Calculated properties

formula & space group & case & functional & remark & result \\
\hline
bare Si(100), with buckled dimers (p(2×2)) & - & C atom (in C2F3O2; bonded to 3 F and C) of reacted CF3COOH (split into C2F3O2 (on Si) and H (on Si)), coverage 0.85 per nm² & r2SCAN ΔSCF on r2SCAN+rVV10 geometries & not checked against measurements; other products may be lower & initial-state C 1s binding energy shift with respect to C bound to 3 F and another C in gaseous CF$_{3}$COOH -0.67 eV \\
Ir SIA migration along the Σ5(310)[001] STGB in IrAl (CsCl prototype) & - & - & RPBE & not checked against measurements & [001] migration barrier 2.09 eV \\
gaseous TiHCl & - & name: chlorohydridotitanium & CCSD(T)//ωB97X-D3(BJ) & not checked against measurements & vertical ionisation energy (VIE) 8.09 eV; adiabatic IP 7.78 eV; electron affinity at the fixed neutral geometry 0.88 eV \\
polar orthorhombic (Pca21) ZrO2 & - & (001) film at +3% biaxial strain, uniform polarization reversal with the polar and spacer layers swapping roles & r2SCAN & not checked against measurements & ferroelectric switching barrier 3.6 meV per formula unit; P$_{s}$ along c (ΔP/2) 36.8 μC/cm² \\
stepped Ir(100) surface with a single Cu adatom at a close-packed step & - & - & PBEsol & - & total-energy difference, adatom at the base of the step minus adatom on the terrace -0.264 eV \\
InGaZnO4 & P2/m & interstitial Ga, with its cations ordered, net spin 1 μB at charge +2 and 0 μB at charge +1, in a metastable form at charge +1 & r2SCAN & one charge is never the lowest (negative U); the same atoms are lower as another defect; such energies were too low in their lab check & E$_{opt}$ (vertical), electron photoionization to the conduction band from charge +1 0.68 eV; vertical emission energy for radiative hole capture at charge state +1 1.11 eV \\
2H-MoS2 & P63/mmc & Bi on S's site, with the pure elements as reservoirs & rev-vdW-DF2 with HSE06 band edges & not converged with the cell's size; not checked against measurements & formation energy (E$_{F}$ = E$_{g}$/2) 2.19 eV; defect charge state q (E$_{F}$ at midgap) -1 e \\
the gas-phase dissociative ionization e⁻ + WO3 → WO2⁺ + O + 2 e⁻ & - & - & PBE0-D3(BJ)//ωB97X-D3(BJ) & not checked against measurements & thermochemical threshold at 0 K 14.80 eV \\
(21$\bar{3}$2) TB in h.c.p. Hf & - & - & r2SCAN & may depend on the cell's size; the boundary is a wide layer & largest interstitial site radius, taken to the nearest atomic centre rather than the atom's surface 2.24 Å \\
gas-phase reaction IrI3 + NH3 → IrI2(NH2) + HI & - & - & r2SCAN-D4//PBE0-D3(BJ) & not checked against measurements; a ground state's spin is unsure & enthalpy of reaction at 298 K 57.7 kJ mol⁻¹ \\
gaseous CuF(dmap) & - & name: (1-dimethylamino-2-propoxo)fluorocopper & ωB97M-V//ωB97X-D3(BJ) & not checked against measurements; a ground state's spin is unsure; the ion is at best metastable & adiabatic IP 8.61 eV \\
TiCl$_{4}$ on the mixed nitrogen/titanium-terminated TiN (100) surface & - & - & r2SCAN+rVV10//rev-vdW-DF2 & the same calculation in rev-vdW-DF2 missed its lab check on binding energies & harmonic-oscillator adsorption free energy at 10 Pa, 200 °C -2.96 eV; harmonic-oscillator adsorption free energy at 10 Pa, 300 °C -2.67 eV; harmonic-oscillator adsorption free energy at 10 Pa, 400 °C -2.39 eV \\
bare Ru(0001) surface & - & ethanol adsorbed, slab cell with a surface area of 1.01 nm² & transition-state theory on rev-vdW-DF2//r2SCAN+rVV10 & this method missed its lab check on desorption & Arrhenius activation energy of molecular desorption at 250 °C 0.74 eV; base-10 logarithm of the rate constant for desorption of the intact molecule in s⁻¹ at 150 °C 7.6; base-10 logarithm of the rate constant for desorption of the intact molecule in s⁻¹ at 250 °C 9.3; base-10 logarithm of the rate constant for desorption of the intact molecule in s⁻¹ at 350 °C 10.5; base-10 logarithm of the rate constant for desorption of the intact molecule in s⁻¹ at 450 °C 11.2 \\
quartz (SiO$_{2}$) & P3$_{2}$21 & As$_\text{Si}$–Mg$_\text{Si}$, charge 0, spin 1/2, about C1 symmetry, nucleus: O with 1 Si at 1.61 Å and 1 Mg at 1.87 Å, 2.57 Å from the atom with the most spin & r2SCAN on HSE06 geometries & HSE06, which gave the structure, may spread the hole too far & ¹⁷O C$_{Q}$ -5.89 MHz; atomic spin population (Voronoi partitioning) 0.386 electrons \\
amorphous multicomponent oxide with In, Ga and Zn cations in a mole ratio of 2:1:2 & - & O atom (bonded to 3 In; 3.06 Å from the defect) at an O vacancy (charge 0; the missing O was bonded to 3 In and 1 Ga; nearest metals Ga at 1.6 Å, In at 1.9 Å, In at 2.4 Å, In at 2.4 Å and Ga at 3.5 Å) & r2SCAN & such values missed their lab check; a learned potential made the glass & nuclear quadrupole coupling constant C_Q of ¹⁷O 5.51 MHz; electric field gradient asymmetry parameter 0.78 \\
gas-phase ion-pair formation e⁻ + Sn(NEtMe)2 → Sn(NEtMe)⁻ + NEtMe⁺ (rearranged) + e⁻ & - & - & r2SCAN-D4//ωB97X-D3(BJ) & not checked against measurements & thermochemical threshold at 0 K 6.94 eV \\
aqueous conversion of [Pb(C3H2O4)(H2O)3] (distorted seesaw, singlet, ligand bound by 1 carboxyl O) to [Pb(C3H2O4)(H2O)2] (seesaw, singlet, ligand bound by 2 carboxyl O) & - & balanced by liquid water; ligand, in any protonation state: malonate & LC-ωPBE-D3(BJ)/SMD//B3LYP-D4 with no outer waters & not checked against measurements & standard free energy change ΔG° at 25 °C -16.7 kJ mol⁻¹ \\
3C-SiC & F-43m & Cu on C's site, charge +3, Cu relaxed off the site, like an interstitial beside a vacancy, no free-carrier scattering, 1e20 defects/cm³ & HSE06 (partly with r2SCAN force constants) + T-matrix and Boltzmann transport & the same calculation in r2SCAN missed its lab check on dopants that give free carriers; the defect's scattering is probably a little low; from a small supercell, whose images affect the defect strongly & defect contribution to the mean phonon scattering rate at 2 THz 0.98 ns⁻¹; defect contribution to the mean phonon scattering rate at 3 THz 15 ns⁻¹; defect contribution to the mean phonon scattering rate at 4 THz 260 ns⁻¹; defect contribution to the mean phonon scattering rate at 6 THz 130 ns⁻¹; defect contribution to the mean phonon scattering rate at 8 THz 180 ns⁻¹; defect contribution to the mean phonon scattering rate at 12 THz 140 ns⁻¹ \\
SiCl3I adsorbed on Si-terminated MnP-type RhSi(011) (axes b < a < c) & - & - & rev-vdW-DF2 & - & zero-point energy change on adsorption (ΔZPE) 0.01 eV; net adsorbate charge (Bader partitioning of the electron density) 0.00 e; adsorbate-induced work function change, one adsorbate per 1.58 nm² -0.18 eV; highest harmonic vibrational frequency of the adsorbate 571 cm⁻¹ \\
amorphous In-Ga oxide (In:Ga = 1:5) & - & O atom (bonded to 2 In and 1 Ga; 3.25 Å from the defect) at interstitial H (charge +1; as a hydroxyl; nearest metals Ga at 2.4 Å, Ga at 2.6 Å, In at 2.7 Å, Ga at 2.9 Å and Ga at 3.6 Å) & r2SCAN & such values missed their lab check; a learned potential made the glass & nuclear quadrupole coupling constant C_Q of ¹⁷O 5.67 MHz; electric field gradient asymmetry parameter 0.25 \\
(10$\bar{1}$0)-cut slab of B4 (wurtzite, P63mc) GaN with 6 cationic layers and vacuum on both sides & - & 2×1 in-plane cell, uptake of 2 NH$_{3}$ per face per 33 Å² & r2SCAN+rVV10 & not checked against measurements & effective coordination number in cation layer 1 from the surface, averaged over both faces 4.0; effective coordination number in cation layer 2 from the surface, averaged over both faces 4.0; effective coordination number in cation layer 3 from the surface, averaged over both faces 4.0 \\
gaseous Al(SH) & - & name: (sulfanyl)aluminium & binary-encounter-Bethe (BEB) theory on Hartree-Fock orbitals with an ωB97M-V threshold & not checked against measurements & peak electron-impact total ionization cross section (TICS) 8.08 Å²; peak position of the electron-impact ionization cross section 51 eV \\
β-Si$_{3}$N$_{4}$ & - & point defect Mn$_\text{Si}$, spin magnetic moments of 3 and 4 μB in charge states 0 and -1, respectively & r2SCAN & from an extrapolated curve; such barriers missed their lab check, and real ones can be far lower & classical thermal barrier for hole capture from the 1D configuration-coordinate model, starting charge state -1 0.18 eV \\
Ta(N(CH$_{3}$)$_{2}$)4 on Al-terminated Al$_{3}$Ta(110) & - & - & rev-vdW-DF2 & - & shortest Ta-Ta bond length at the adsorbate/surface interface 2.92 Å; minimum bond length from adsorbed-species tantalum to surface aluminum 3.07 Å; minimum bond length from adsorbed-species nitrogen to surface aluminum 1.99 Å; longest intra-adsorbate Ta-N bond length 2.35 Å; longest intra-adsorbate C-N bond length 1.48 Å \\
S substituting for Si at the coincidence interface of Si-terminated CoSi2(111) with Ti(0001) & - & one solute atom per 0.86 nm², matched at 7:12 surface cells, rotated by 10.9°, Ti strained by -2.2% and -2.2% & r2SCAN & not checked against measurements; an idealized interface, with no sites tried inside the Ti; the partner has distorted; the fracture surfaces are metastable; the host has moments that may be an artifact; the interface was relaxed in a higher electronic state; the conductor would break within itself first & fracture-surface segregation energy of a substitutional solute relative to bulk CoSi$_{2}$, solute on the CoSi$_{2}$ side (negative if bound) -2.00 eV \\
CaGaSn & P6$_{3}$/mmc & relaxed using the r2SCAN functional & HSE06 & - & product of bulk resistivity and electron mean free path for current along a, with constant mean free path 109 ×10⁻¹⁶ Ω m²; ρ₀λ product along c (constant mean free path approximation) 86.8 ×10⁻¹⁶ Ω m²; ρλ product (constant mean free path, from the direction-averaged conductivity) 101 ×10⁻¹⁶ Ω m² \\
clean Ge(100)-p(2×2) with buckled dimers & - & O atom (bonded to C, and to Ge of the surface; accepting an H bond from O) of intact adsorbed acetylacetone (enol), adsorbate coverage of 0.78 per nm² & HSE06 ΔSCF on r2SCAN+rVV10 geometries & - & O 1s binding energy (referenced to the vacuum level of the adsorbate-free surface, calibrated to one measured line) 535.90 eV \\
Rh & Fm$\bar{3}$m & (110)[001] shear loading, all other σ$_{ij}$ = 0 & r2SCAN & run without spin, though a magnetic state lies lower at the highest stress & lowest phonon frequency at 7% shear strain (small-supercell wavevectors, translational modes excluded, negative if imaginary) 2.85 THz; lowest phonon frequency at 10.5% shear strain (small-supercell wavevectors, translational modes excluded, negative if imaginary) 1.75 THz \\
an adlayer of CH3O on Si-terminated hexagonal MoSi2(10-11) & - & 1.07 nm² cell & RPBE//rev-vdW-DF2 & not checked against measurements & adlayer formation energy per adsorbate at 0.9 nm⁻², from CH$_{4}$(g), H$_{2}$O(g) and H$_{2}$(g) 0.63 eV; adlayer formation energy per adsorbate at 1.9 nm⁻², from CH$_{4}$(g), H$_{2}$O(g) and H$_{2}$(g) 0.70 eV; adlayer formation energy per adsorbate at 2.8 nm⁻², from CH$_{4}$(g), H$_{2}$O(g) and H$_{2}$(g) 0.78 eV \\
MgCl2(10-14) & - & reaction Mg(NH2)2* → Mg vacancy + Mg(NH2)2(g) at a top Mg atom (originally bonded to 5 Cl), 1.56 nm² cell & HSE06-D3(BJ)//r2SCAN+rVV10 & not checked against measurements & ΔE$_{des}$ of the etch product 4.45 eV \\
gaseous OF & - & name: oxygen monofluoride & binary-encounter-Bethe (BEB) theory on Hartree-Fock orbitals with an ωB97M-V threshold & not checked against measurements & electron-impact ionisation rate coefficient for Maxwellian electrons at kT = 2 eV 6.1e-18 m³/s; electron-impact ionisation rate coefficient for Maxwellian electrons at kT = 3 eV 9e-17 m³/s; electron-impact ionisation rate coefficient for Maxwellian electrons at kT = 5 eV 1e-15 m³/s; electron-impact ionisation rate coefficient for Maxwellian electrons at kT = 10 eV 8.7e-15 m³/s \\
solid Zr(C12H17)(C7H7) (C12H17 has SMILES C=C[CH-]C1=CCC2CC1C2(C)C, C7H7 has SMILES C1=CC=C[CH-]C=C1) & - & molecular crystal, space group P212121, 4 formula units per primitive cell, an ordered model of a disordered crystal & rev-vdW-DF2 & - & average Zr-C bond distance 2.433 Å; shortest H···H contact between neighboring molecules 1.97 Å; closest approach of carbon and hydrogen atoms in different molecules 2.58 Å; shortest C···C contact between neighboring molecules 3.52 Å; closest approach of zirconium and carbon atoms in different molecules 4.38 Å \\